Computed values

FeIn(BO3)2 (space group #148), (2-1-16) surface, O termination above B, O, O, O, FeIn and O, from the bulk band edges; r2SCAN+U; EA 4.4 eV
BaB2O4 (space group R3c), (11-20) surface, ending in O over O and 2 Ba, from the bulk band edges; HSE06; EA 0.0 eV
MgZn2O3 (space group #9), (010) surface, MgZnO2 termination above Zn2O2, from the bulk band edges; r²SCAN; EA 3.8 eV
CaGeF6 (space group #148), (01-12) surface, F termination above 2 F, from the bulk band edges; r²SCAN; EA 2.9 eV